DFT results

zirconium diarsenide (ZrAs2) in Pnma, (001) face, 9.1 Å thick film; GGA-PBE; ⟨dNN⟩ 2.653 Å; extent of the slab's atomic coordinates along the surface normal 7.826 Å; minimum interatomic distance 2.573 Å